First-principles data

At the GGA-PBE level, Hf2Nb3CN4 [Immm] shows a calculated density of 10.34 g/cc, a ⟨d_NN⟩ of 2.221 Å, an a-axis length of 3.168 Å, a unit-cell parameter b of 4.447 Å, a unit cell dimension c of 16.04 Å and a mean Hf–neighbor distance (6 nearest neighbors) of 2.235 Å.

Measurements on SnO (P4/nmm) find a band gap of 0.7 eV (indirect, optical absorption). According to DFT-LDA, SnO [Pmn21] has a calculated electronic band gap of 1.26 eV.

According to GGA-PBE, monoclinic SnBaO2 [P21/c] has a calculated lowest direct bandgap of 1.832 eV.

According to GGA-PBE, Na3Ag2F5 [Immm] has a bulk modulus B of 49 GPa.

At the r2SCAN meta-GGA level, a (100)-oriented surface of orthorhombic PtZrSi2 [Pmn21] (8.1 Å film) (remark: doubtful: it includes the strain energy of another functional's geometry) shows a surface energy γ of 1.19 J/m².

According to MEAM (force field), monoclinic NiCo5 [P2/m] has a Voigt–Reuss–Hill shear modulus of 89.45 GPa, an aggregate Young's modulus Y (VRH) of 234.5 GPa, a Poisson's ratio (Voigt–Reuss–Hill average) of 0.310, a longitudinal acoustic velocity (polycrystalline average) of 6.058 km/s, a transverse sound velocity v_t of the polycrystalline aggregate of 3.176 km/s and a Debye temperature from elastic constants of 475.1 K.

At the GGA-PBE level, cubic ordered Al0.25Ga0.75P [P-43m] shows a mean atomic volume of 20.9 Å³ per atom.

Experiment gives GaSe (phase not stated) an ionisation energy of 5.4 eV. At the PBE+D3(BJ) level, a freestanding sheet of 4H-gallium monoselenide (3 layers) shows a valence band maximum below the vacuum level of 5.32 eV.